Calculated properties

| Crystal | Space group | Case | Functional | Remark | Result |
|---|---|---|---|---|---|
| monoclinic ZrO2 | P2_1/c, no. 14 | (V_O + Si_Zr) complex, charge -1, spin 1/2, on the O site with 3 Zr at a mean 2.09 Å, about C1 symmetry, nucleus: O with 3 Zr at 2.06 to 2.12 Å, 2.89 Å from the atom with the most spin | DD-PBE0 on HSE06 geometries | - | ¹⁷O Fermi contact term -31.3 MHz; axial component of the ¹⁷O hyperfine tensor, (A∥ − A_iso)/2 -3.21 MHz; ¹⁷O CQ 0.99 MHz; atomic spin population (Voronoi partitioning) 0.039 electrons |
| single Sb adatom on θ-TaN(0001), with a full layer of NH in the places of the next N | - | - | r²SCAN+rVV10 | not checked against measurements; the program warned about an electronic state; the slab's magnetism may be an artefact; an idealized termination | energy of adsorption from the free atom (negative for stable adsorption) -0.901 eV |
| Ru(0001) slab with an ordered (2×2) overlayer of O adatoms in threefold hcp positions (¼ monolayer) | - | Cl atom (bonded to Ga, and to Ru of the surface) of intact adsorbed GaCl3, θ = 0.99 nm⁻² | PBEsol ΔSCF on r²SCAN+rVV10 geometries | its lab check passed, but had no case like this; at best metastable, as a reacted form is lower | Cl 2p3/2 core-level binding energy (CLBE, Fermi-level reference, aligned to one measured peak) 198.80 eV |
| gaseous Co(C2Me2)(CO)2(NO) | - | name: (2-butyne)dicarbonyl(nitrosyl)cobalt | ωB97X-D3(BJ) | - | ZPE correction 2.992 eV |
| MoCl4(a) → MoCl3(a) + Cl(a) on the Mo(321) surface with a preadsorbed aluminum density of 5.4 atoms/nm² | - | lateral cell area: 1.11 nm² | harmonic transition-state theory on RPBE//rev-vdW-DF2 | it may split as it lands; may be too fast, as any rise to the separated fragments isn't counted | log10 k_fwd (s⁻¹) at 200 °C 12.0; log10 k_fwd (s⁻¹) at 300 °C 12.2; log10 k_fwd (s⁻¹) at 400 °C 12.4 |
| bare Al(111) | - | ordered monolayer of the sulfonic acid C4H10O3S (R-SO3H → RSO3* + ½ H2, R = butyl), 4.84 molecules per nm², 1 per cell | rev-vdW-DF2 | this kind of calculation missed its lab check | z_max(molecules) − z_max(uncoated surface), excluding H atoms 7.3 Å |
| initially bare wurtzite ZnO(10-10), then modified (O replaced by 2 F: 4.5 per nm²) | - | recoil ejection of ZnF from the surface, kick along the outward normal to the group ZnF as a whole with ligands that it shared with its neighbours, which has 1 Zn-O, 4 Zn-F and 1 F-Zn bonds to the surface and whose Zn lies 0.88 Å below the highest atom, 1.34 nm² cell at 0 K | r2SCAN | not checked against measurements | single-point removal energy of neutral ZnF with no geometry optimization 8.36 eV |
| single H atom inserted into amorphous W36Si14N50 | - | average over simulation cells, lowest-energy site half occupied, in equilibrium with H2 treated as an ideal gas | PBEsol on rescaled r²SCAN geometries | not checked against measurements; a site's energy may be too low, if the glass itself settled; a learned potential made the glass | log₁₀(p/bar) of the gas at 25 °C -12.4; log₁₀(p/bar) of the gas at 100 °C -8.5; log₁₀(p/bar) of the gas at 400 °C -1.6 |
| amorphous oxide with a metal composition of In:Ga:Zn = 1:1:4 | - | Ga atom (with a share of the trapped electrons; neighbours O at 1.88, 1.90 and 1.92 Å; nearest metal In at 2.58 Å; 1.55 Å from the defect) at an O vacancy with one H 4.2 Å away (charge -1; as H on metal; the missing O was bonded to 1 In and 3 Zn; the metals nearest to the vacant site are Ga at 1.5 Å, In at 1.8 Å, Zn at 2.5 Å, Zn at 2.6 Å and Zn at 3.3 Å) | r2SCAN | a learned potential made the glass; metals trap two of the electrons, and in HSE06 such forms are almost never as stable as charge +1 | defect-induced increase in the s-electron population of the atom's sphere 0.11 |
| wurtzite AlN | P6_3mc, no. 186 | Cr_Al defect, charge -1, spin 2, about C3v symmetry, nucleus: Cr with 4 N at 2.03 to 2.07 Å, part of the defect and with the most spin | HSE06 | transition-metal guests' couplings missed their lab check; the orbital term is left out, and may be large | ⁵³Cr principal hyperfine coupling constant (smallest in magnitude) 15.4 MHz; intermediate-magnitude principal HFCC Aii(⁵³Cr) 15.4 MHz; largest-magnitude principal value of the ⁵³Cr hyperfine tensor 35.1 MHz; core-electron part of the ⁵³Cr isotropic HFCC 48.4 MHz |
| an extra Sb atom in hydrogenated amorphous silicon carbide (SiC:H) with 42% H | - | charge 0, mean over cells | r2SCAN | not checked against measurements; the glass is a bond-switching model; a lower path may be missing | Em (10 Å, from lowest-energy site) 3.04 eV |
| bilayer of α-In2Se3-type In2Te3 (fourfold side up) on α-In2Se3-type In2Te3 (fourfold side down) sliding from AbBcA BcAaB to AbBcA CaBbC stacking | - | site order: bottom to top, uppercase = anion | optB86b-vdW | not checked against measurements; a layer's own planes slip at some shifts, so it may keep its form only by symmetry | a (fixed at the monolayer value) 4.336 Å |
| partially F-substituted H–Si(111), one H per top Si atom before 7.8 H→F exchanges per nm² | - | one impact of a neutral 50 eV Ar atom, incident along the surface normal, aim point 0.1 Å from the topmost Si, trajectory 0.10 Å from F (1.6 Å above the top) and 0.10 Å from a top Si, T = 0 K | r²SCAN molecular dynamics | not checked against measurements; the slab is thin for this impact; one trajectory, not a mean | kinetic energy retained by the reflected argon 0.72 eV; fraction of incident energy retained by the reflected Ar 1.4 %; polar exit angle θf of scattered Ar, measured from the normal 29 degrees; deflection angle of the reflected Ar from its incoming direction 151 degrees |
| amorphous SiOCN with 11% H (modelled as Si40O40N18C10H14) | - | reaction Si-O + H2S → Si-SH + H-O of one molecule with one Si-O bond, mean over 3 typical bonds | r²SCAN+rVV10 | this method missed its lab check on reaction energies; the glass is a bond-switching model; at some sites the attacked bond doesn't fully break | energy of the product minus that of the free molecule plus the empty glass 2.05 eV |
| Mg3CdTe4 | P-43m | Zr on Mg's site, an ordered alloy | G0W0 from r²SCAN + r²SCAN+rVV10 relaxation energies | spin-orbit coupling matters here, and is left out; less sure for a partly filled d or f shell; the host's gap may be too narrow; not converged with the cell's size; not checked against measurements | charge-state transition level (2+/+) referenced to the VBM 1.54 eV |
| SiH2I2 on Si-terminated TaSi2(10-12) with 15.7 F atoms per nm² preadsorbed | - | lateral cell area: 1.53 nm² | RPBE//rev-vdW-DF2 | the same calculation in rev-vdW-DF2 missed its lab check on clean surfaces; the surface itself rearranges; it may split as it lands; the layer has a lower arrangement that the search missed; the search may have missed a lower arrangement of the layer; may include a further rebuilding of the surface | adsorption energy (negative values indicate binding) 0.24 eV |
| reaction Zr(CH3O)(MeCp)2(CH2)* → Zr(CH3O)(MeCp)2* + CH2* on Al-terminated D023-ZrAl3(110) | - | - | RPBE//rev-vdW-DF2 | no saddle, and the path may rise further | activation energy along the proposed path, from the adsorbed reactant 1.00 eV |
| gas-phase ligand exchange between Si(CH3)4 and SiH3N(CH3)2 to give Si(CH3)3(N(CH3)2) and SiH3CH3 | - | - | transition-state theory with Eckart tunneling on PBE0-D3(BJ)//ωB97X-D3(BJ) | not checked against measurements | log10(k∞/cm³ molecule⁻¹ s⁻¹) at 100 °C -46.2; log10(k∞/cm³ molecule⁻¹ s⁻¹) at 200 °C -39.9; log10(k∞/cm³ molecule⁻¹ s⁻¹) at 300 °C -35.8; log10(k∞/cm³ molecule⁻¹ s⁻¹) at 400 °C -32.9 |
| cubic BN (F-43m) with Si at 6.25% of the N positions and a dopant density of 5.3 × 10²¹ /cm³ | - | periodically repeated neutral impurity with -43m point symmetry, at the pure host's r2SCAN lattice constants, SOC not included | r2SCAN | not checked against measurements; another form is close in energy, and other methods may prefer it; its carriers are neither clearly free nor bound; the valence band edge is ill-defined | theoretical mean energy of the minority-spin Si p level in the gap relative to the VBM 1.62 eV; theoretical lowest energy of the minority-spin Si p-like state in the forbidden gap, measured from the valence-band maximum 1.32 eV; theoretical top of the minority-spin Si p impurity band in the band gap, measured from the valence band maximum 1.91 eV; occupation of the minority-spin Si p level in the band gap 86 %; minority-spin Si p gap-level weight on Si 28 % |
| amorphous InGaO_x (In/Ga = 1/2) | - | O atom (bonded to 3 Ga; 3.93 Å from the defect) at an O vacancy (charge 0; the missing O was bonded to 1 In and 2 Ga; nearest metals Ga at 1.5 Å, In at 1.9 Å, Ga at 2.4 Å, In at 3.2 Å and Ga at 3.6 Å) | r2SCAN | not checked against measurements; a learned potential made the glass; with the core hole its sign may differ | initial-state O 1s binding energy relative to the average for oxygen in the defect-free film 0.19 eV; initial-state oxygen 1s core-electron binding energy minus that of the same atom without the defect -0.01 eV |
| amorphous Al2O3 on amorphous InGaZn4O7 | - | Al atom (bonded to 5 O at 1.76 to 1.90 Å; 4.6 Å from the defect's centre; 3.3 Å into the amorphous Al2O3 from the other interface) at an O vacancy with added H (charge +3; 3.7 Å into the amorphous Al2O3 from the interface) in a stack | r²SCAN ΔSCF on HSE06 geometries | atoms' shifts narrowly missed their lab check; one small model of the interface; includes a wider rearrangement of the stack; atoms move off their sites; the passivant doesn't stay bonded at the defect; a lower structure may be missing; the frozen core made Al's shifts 12% off in test molecules | ΔEB(Al 2p) referenced to the average line position inside the a-Al2O3 layer without the defect 0.97 eV |
| Au | Fm-3m, no. 225 | substitutional In (Au site) at the 1/2⟨110⟩ dislocation of 60° character, b = 1/2⟨110⟩, ξ ∥ ⟨110⟩, (111) glide plane, defect repeated periodically every 8.7 Å along the line | PBEsol | - | shortest interatomic distance to In at the core 2.82 Å; Löwdin atomic charge of In at the dislocation core -1.00 e; distance r from the core center, most stable site 5.2 Å; excess Voronoi volume of the lowest-energy site, evaluated in the undecorated dislocation core 4.1 % |
| the aqueous cleavage of the Ge-Si bond of Ge(SiH3)(OH)2-SiH3 (a cluster model of SiGe) by water | - | 4 further explicit waters, in pure water, associative path | PBE0-D3(BJ)/SMD//B3LYP-D4 | this method missed its lab check; in ωB97M-V/SMD it lies below a neighboring minimum, so is no barrier from that side | ΔG‡(TS1) relative to separated reactants (Ge–O formation + 2 H transfers, 25 °C) 79.4 kJ mol⁻¹ |
| zinc blende InAs | F-43m, no. 216 | Mg_i defect, charge state +2, free-carrier scattering neglected, defect concentration 1 × 10²⁰ cm⁻³ | PBEsol (partly with r²SCAN force constants) + T-matrix and Boltzmann transport | the same calculation in r2SCAN missed its lab check on dopants that give free carriers; the defect's scattering is probably a little low; the host's gap nearly or wholly closes in this functional | defect contribution to the mean phonon scattering rate at 0.5 THz 0.048 ns⁻¹; defect contribution to the mean phonon scattering rate at 1 THz 3.0 ns⁻¹; defect contribution to the mean phonon scattering rate at 1.5 THz 55 ns⁻¹; defect contribution to the mean phonon scattering rate at 2 THz 74 ns⁻¹ |
| Pd in place of one Mo atom 4.6 Å below the Mo/Si-terminated tetragonal MoSi2(110) surface | - | - | r²SCAN+rVV10 on rescaled rev-vdW-DF2 geometries | the same calculation in rev-vdW-DF2 missed its lab check on pure metals | Pd_Mo defect formation energy with chemical potentials from solid Pd and solid Mo 2.36 eV |
| amorphous oxide with a metal composition of In:Ga:Zn = 2:1:1 | - | In atom (with a share of the trapped electrons; neighbours O at 2.19, 2.22, 2.23 and 2.27 Å; H at 2.06 Å; nearest metal In at 2.79 Å; 1.83 Å from the defect) at an O vacancy holding one H (charge -1; as H on metal; the missing O was bonded to 3 In and 1 Zn; nearest metals In at 1.8 Å, In at 2.1 Å, Zn at 2.2 Å, In at 2.3 Å and Ga at 3.2 Å) | HSE06 on r²SCAN geometries | such values missed their lab check, which had only other elements; a learned potential made the glass; it may ionize in a larger cell; metals trap two of the electrons, and in HSE06 such forms are almost never as stable as charge +1 | ¹¹⁵In C_Q -280 MHz; electric field gradient asymmetry parameter 0.42 |
| reaction Hf(N(CH3)2)* → Hf(CH3NCH2)* + H* on Si-terminated HfSi(210) (axes b < c < a) | - | - | optB88-vdW//rev-vdW-DF2 | the same calculation in rev-vdW-DF2 missed its lab check; the barrier may be too low, as DFT didn't follow the whole path | activation energy from the adsorbed reactant 0.85 eV |
| hydroxylated α-Al2O3(0001), with 15.3 bridging OH per nm² | - | O atom (in a molecule with no bond to the surface; bonded to H and O; accepting an H bond from O) of intact adsorbed H2O2, coverage 0.73 per nm² | r²SCAN on r²SCAN+rVV10 geometries | less sure, as electrons probably drifted into a level that the hole pulls down | Q_Bader of O (final state, incl. core-hole charge) -0.40 e; ΔN_Bader of the adsorbate (core-hole state minus ground state, overestimates charge transfer) 0.24 |
| H-terminated Ge(111) (one H per surface Ge atom) | - | etch step (*Ge)SiCl3 + HF(g) + H2O(g) → *GeH + H2O(g) + SiCl3F(g) (HF breaking the last Si-Ge back bond, with H2O as the proton's relay), 1.25 nm² slab model | rev-vdW-DF2//r²SCAN+rVV10 | r2SCAN+rVV10 missed its lab check on barriers | energy barrier from the adsorbed reactants to the transition state 1.50 eV; barrier height relative to the separated reactants 0.74 eV; E(TS) − E(adsorbed products) 1.80 eV |
| bare β-Si3N4 (0001) surface | - | C atom (bonded to H, 2 C and Co; one of 5 alike) of intact adsorbed CoCp(CO)2, θ = 0.67 nm⁻² | r²SCAN on r²SCAN+rVV10 geometries | the surface is metastable, as it has a lower form | net Bader charge of the carbon atom in the ground state -0.14 e; Q_Bader of C (final state, incl. core-hole charge) -1.22 e; ΔN_Bader of the adsorbate (core-hole state minus ground state, overestimates charge transfer) 0.38; max–min spread in initial-state C 1s chemical shifts among like atoms 0.34 eV |
| isolated W adatom on Ti(0001) under 1.5% biaxial compressive strain | - | - | transition-state theory on PBEsol | not checked against measurements; the program warned about an electronic state; functionals disagree on its spin | jump rate per path along the easiest diffusion direction at 25 °C 5.9e+08 s⁻¹; jump rate per path along the easiest diffusion direction at 100 °C 2.9e+09 s⁻¹; jump rate per path along the easiest diffusion direction at 250 °C 1.7e+10 s⁻¹; jump rate per path along the easiest diffusion direction at 400 °C 4.7e+10 s⁻¹ |
| zircon-type ZrSiO4 | - | (H_i + V_O) complex, charge -2, spin 1/2, about C1 symmetry, nucleus: Zr with 1 H at 2.02 Å and 7 O at 2.11 to 2.33 Å, 3.15 Å from the atom with the most spin | DD-PBE0 on HSE06 geometries | hardly checked against measurements for such a metal; the orbital term is left out, and may be large; the isotropic part lacks core polarization | b(⁹¹Zr) (axial hf coupling, A∥ = a + 2b) -9.39 MHz |